First-principles data

non-crystalline SiO2 with 4.1 surface OH groups per square nanometer, RuO4 adsorbed on a full inhibitor layer of (dimethylamino)trimethylsilane (bound by SiMe3(NMe2) + H* → SiC3H9* + C2H7N; 2.8 per nm²), 1.45 nm² supercell | r2SCAN+rVV10 (remark: not checked against measurements; one patch of a glass that a learned potential made; the slab has a lower form) | adsorption energy for molecular (undissociated) adsorption, negative if favorable: -0.45 eV
otherwise H-covered Si(110), band of the Si-C stretch of CH3 bonded to Si (mixed with the wag of SiH2 bonded to C and Si; one mode per cell) at the reacting site after the step SiH3CH3(g) → SiH2CH3* + H* (at two bonded surface atoms (bare Si and bare Si)), 1.3 nm² cell | PBEsol (remark: the product may have lower forms) | mean bond distance of the stretching bonds: 1.879 angstrom
GaAs (gallium(III) arsenide) [#216], sheared along [001] on (110), cell otherwise free to relax | PBEsol (remark: the same calculation in r2SCAN missed its lab check; the crystal gives way abruptly) | ideal shear strength (ISS) taken as the first peak in true stress: 12.4 GPa
O vacancy near the nitrided SiO2/4H-SiC interface (polar faces), in amorphous SiO2, 3.0 Å from interface 1 (nitrided SiO2 on Si-face 4H-SiC(0001)), site bonded to 2 Si | HSE06 (remark: one site in one model; a metastable level; a lower state of another sort isn't counted; this method missed its lab check) | +2/+1 CTL referenced to the 4H-SiC VBM: 1.22 eV | EC − E(+2/+1) for 4H-SiC: 1.91 eV | (+2/+1) charge transition level above the VBM of amorphous SiO2: 3.75 eV | (+2/+1) charge transition level below the CBM of amorphous SiO2: 3.72 eV
reactant complex of the gas-phase oxidative addition RhCp(CO) + CH3CH2I → Rh(C2H5)CpI(CO), total electron spin 0 | r2SCAN-D4//ωB97X-D3(BJ) (remark: not checked against measurements) | H − H(separated reactants) at 298 K: -131.5 kJ mol⁻¹
wurtzite Ga0.75Sc0.25N doped with 16.7% Al on the cation sites, 0 GPa, Ga28Sc12Al8N48 quasirandom supercell, single configuration | HSE06 (remark: not checked against measurements) | ε⊥(0) relative to c at fixed strain: 9.79 | κ33 (static, fixed strain): 12.06
gas-phase dissociative ionization e⁻ + nHexNH2 → CH3CH2CH2CH2CH2 + CH2NH2⁺ + 2 e⁻, parent molecule: hexylamine | r2SCAN-D4//ωB97X-D3(BJ) | 0 K thermochemical limit for the reaction: 9.53 eV
charge-compensated La/Ce co-doped polar orthorhombic HfO2 (Pca2_1) with La on 6.25% and Ce on 3.12% of cation sites and vacancies on 1.56% of O sites, zero external stress, single Hf29La2CeO63 SQS cell, lowest-lying free (unconstrained) switching path found, 32-f.u. cell | HSE06 on r2SCAN+rVV10 geometries (remark: not checked against measurements; the saddle is unconfirmed) | transition-state energy for polarization switching, relative to the initial polar state: 32.4 meV per formula unit
O vacancy with added H near the interface of amorphous Al2O3 on β-Ga2O3(-201), 1.1 Å into the β-Ga2O3 from interface 1 | HISS (remark: one site in one model; the passivant doesn't stay bonded at the defect; its depth differs with its charge; not checked against measurements) | passivation reaction energy (negative if exothermic) exchanging atoms with H2 molecules (Fermi level at mid-gap of β-Ga2O3): -1.17 eV
pristine TiN(100), reaction [CH3S]* + Ru(EtCp)2 → EtCp* + [CH3S]Ru(EtCp) (Ru(EtCp)2 = bis(ethylcyclopentadienyl)ruthenium) at a full inhibitor layer of methanethiol (bound by MeSH → CH3S* + ½ H2; 6.2 per nm²), 1.78 nm² supercell, gas pressure 10 Pa | transition-state theory on rev-vdW-DF2//r2SCAN+rVV10 (remark: not checked against measurements; from a constrained structure, not a true saddle; its electronic state is in doubt; with estimated vibrations) | Arrhenius activation energy at 250 °C, relative to the adsorbed state: 6.08 eV | log10 of the rate constant from the adsorbed state in s⁻¹ at 250 °C: -45.1 | decadic logarithm of the reaction probability per incident molecule at 250 °C: -57.9
interstitially dissolved B at the [001] symmetric tilt Σ5 (310) boundary in CsCl-type NiAl, preferred segregation site, areal solute density 1/0.78 nm⁻² | r2SCAN | minimum B-Ni distance from the solute: 2.07 angstrom | minimum B-Al distance from the solute: 2.24 angstrom | Voronoi volume VV of solute B: 8.1 Å³
gas-phase dissociative ionization e⁻ + PhEt → CH2Ph + CH3⁺ + 2 e⁻, parent molecule: ethylbenzene | ωB97M-V//ωB97X-D3(BJ) | 0 K thermochemical limit for the reaction: 13.06 eV
substitutional N on the O site in amorphous In-Zn-O (In:Zn = 1:3), O site originally coordinated by three Zn at 1.98, 2.03 and 2.04 Å and one In at 2.06 Å | DD-PBE0 (remark: a learned potential made the glass; not checked against measurements, and a related check on crystals missed; one site in one model) | energy of the oxygen vacancy filling reaction with half a molecule of N2 (defect charge 0 unfilled and -1 filled, Fermi level at the conduction band minimum, negative if favoured): 0.85 eV | energy of the oxygen vacancy filling reaction with half a molecule of N2 (defect charge +2 unfilled and -1 filled, Fermi level at the conduction band minimum, negative if favoured): 0.88 eV
gaseous InBr3(SMe2), name: tribromo(dimethyl sulfide)indium | binary-encounter-Bethe (BEB) theory on Hartree-Fock orbitals with an ωB97M-V threshold (remark: not checked against measurements) | total electron ionization cross section at 100 eV: 23.1 Å² | total electron ionization cross section at 200 eV: 17.8 Å² | total electron ionization cross section at 500 eV: 10.3 Å² | total electron ionization cross section at 1000 eV: 6.22 Å²
GaAl7N8 [#8], cobalt-on-gallium substitution, ordered alloy | HSE06 (remark: this method missed its lab check) | q_max (stable charge states): 1 e | q_min (lowest stable charge state): -1 e
InGaZnO4 in the amorphous phase, Ga atom (bonded to 5 O; 3.86 Å from the defect) at an O vacancy (charge +2; the missing O was bonded to 1 In and 3 Zn; nearest metals Zn at 2.0 Å, In at 2.2 Å, Zn at 2.4 Å, Zn at 2.7 Å and Zn at 3.3 Å) | HSE06 on r2SCAN geometries (remark: such values missed their lab check; a learned potential made the glass; includes a lasting rearrangement of the glass) | gallium-71 quadrupolar coupling C_Q: 6.0 MHz